Q: What does r²SCAN give for a Pd$_{5}$Au$_{2}$Sb(100) slab (space group I4/mmm, tetragonal) (8.2-Å-thick slab)?
A: The work function is 4.9 eV.